Formula & Symmetry & Functional & Remark & Result \\
\hline
orthorhombic CoTa2O7 & C222, orthorhombic & r2SCAN+U+rVV10 & - & largest local moment 0.89 μ_B; J_s 0.00 T; energy of the lowest non-ferromagnetic order relative to the ferromagnetic state -4 meV per magnetic atom \\
monoclinic NiW2O7 & C2/c, monoclinic & r2SCAN+U+rVV10 & the magnetic order is undecided & largest local moment 1.71 μ_B; J_s 0.21 T; energy of the lowest non-ferromagnetic order relative to the ferromagnetic state 0.0 meV per magnetic atom \\
Rb4MnCl6 & R-3c & r2SCAN+U+rVV10 & the magnetic order is undecided & largest local moment 4.52 μ_B; J_s 0.00 T; energy of the lowest non-ferromagnetic order relative to the ferromagnetic state 0.0 meV per magnetic atom \\
triclinic Cu2RuWO6 & P-1, triclinic & r²SCAN & - & largest local moment 0.33 μ_B; J_s 0.10 T; absolute value of the spin polarization at E_F 100 %; energy of the lowest non-ferromagnetic order relative to the ferromagnetic state 11 meV per magnetic atom \\
Mg2CrBi & Pmma & r2SCAN+rVV10 & - & largest local moment 3.15 μ_B; J_s 0.00 T; absolute value of the spin polarization at E_F 0.00 % \\
YAgTa2Te6 & P-1 & r2SCAN+rVV10 & - & largest local moment 0.25 μ_B \\
orthorhombic YV5Co3 & Pmmm, orthorhombic & r²SCAN & - & largest local moment 1.70 μ_B; J_s 0.09 T; absolute value of the spin polarization at E_F 2 %; energy of the lowest non-ferromagnetic order relative to the ferromagnetic state -30 meV per magnetic atom \\
orthorhombic Sr2Cu3FeO5 & Cmcm, orthorhombic & r2SCAN+U & - & largest local moment 3.80 μ_B; J_s 0.00 T; energy of the lowest non-ferromagnetic order relative to the ferromagnetic state -203 meV per magnetic atom \\
Cs40Na10CrAg9Bi20 & P-1 & r²SCAN & the magnetic order is undecided & largest local moment 4.18 μ_B \\
orthorhombic CuScTcS4 & Imm2, orthorhombic & r²SCAN & - & largest local moment 1.39 μ_B; J_s 0.00 T; energy of the lowest non-ferromagnetic order relative to the ferromagnetic state -92 meV per magnetic atom \\
cubic Ru2CrGa & Fm-3m, cubic & r²SCAN & - & largest local moment 1.93 μ_B; J_s 0.00 T; absolute value of the spin polarization at E_F 0.00 %; energy of the lowest non-ferromagnetic order relative to the ferromagnetic state -13 meV per magnetic atom \\
BeNiHfS4 & P3m1 & r2SCAN+rVV10 & - & largest local moment 0.98 μ_B; J_s 0.00 T; absolute value of the spin polarization at E_F 0.00 %; energy of the lowest non-ferromagnetic order relative to the ferromagnetic state -28 meV per magnetic atom \\
GaMoTe2 & Cmmm & r2SCAN+rVV10 & - & largest local moment 1.03 μ_B; J_s 0.00 T; absolute value of the spin polarization at E_F 0.00 %; energy of the lowest non-ferromagnetic order relative to the ferromagnetic state -99 meV per magnetic atom \\
hexagonal Re6MnB3 & P63mc, hexagonal & r²SCAN & - & largest local moment 2.79 μ_B; J_s 0.00 T; absolute value of the spin polarization at E_F 0.00 %; energy of the lowest non-ferromagnetic order relative to the ferromagnetic state -36 meV per magnetic atom \\
Cu3GeO5 & P2/m & r²SCAN & - & largest local moment 0.61 μ_B; J_s 0.00 T; energy of the lowest non-ferromagnetic order relative to the ferromagnetic state -48 meV per magnetic atom \\
trigonal Al5Cr3O12 & P321, trigonal & r2SCAN+U & - & largest local moment 2.43 μ_B; J_s 0.00 T; energy of the lowest non-ferromagnetic order relative to the ferromagnetic state -167.8 meV per magnetic atom \\
CsRb3CaCr3Br6Cl6 & R-3 & r2SCAN+rVV10 & - & largest local moment 3.53 μ_B; J_s 0.25 T; energy of the lowest non-ferromagnetic order relative to the ferromagnetic state 44 meV per magnetic atom \\
monoclinic TiGe3 & C2/c, monoclinic & r²SCAN & - & largest local moment 0.24 μ_B; J_s 0.00 T; absolute value of the spin polarization at E_F 0.00 %; energy of the lowest non-ferromagnetic order relative to the ferromagnetic state -5 meV per magnetic atom \\
tetragonal CrIr2Ag & P4/mmm, tetragonal & r²SCAN & - & largest local moment 2.85 μ_B; J_s 0.17 T; absolute value of the spin polarization at E_F 16 %; energy of the lowest non-ferromagnetic order relative to the ferromagnetic state -119 meV per magnetic atom \\
tetragonal Ti3Mn4Al & P4/mmm, tetragonal & r²SCAN & - & largest local moment 2.67 μ_B; J_s 0.65 T; absolute value of the spin polarization at E_F 51 % \\
monoclinic Au2TaF3 & Pm, monoclinic & r²SCAN & - & largest local moment 0.12 μ_B; J_s 0.00 T; absolute value of the spin polarization at E_F 1 %; energy of the lowest non-ferromagnetic order relative to the ferromagnetic state 7 meV per magnetic atom \\
Ti6Sn5 & P63/mmc & r²SCAN & the magnetic order is undecided & largest local moment 0.40 μ_B; J_s 0.00 T; absolute value of the spin polarization at E_F 0.00 %; energy of the lowest non-ferromagnetic order relative to the ferromagnetic state -1 meV per magnetic atom \\
tetragonal TaVWCrAgAl & P4mm, tetragonal & r²SCAN & - & largest local moment 2.92 μ_B; J_s 0.03 T; absolute value of the spin polarization at E_F 8 % \\
Zn3Fe4S9 & P1 & r²SCAN & - & largest local moment 3.43 μ_B; J_s 0.00 T; energy of the lowest non-ferromagnetic order relative to the ferromagnetic state -552 meV per magnetic atom \\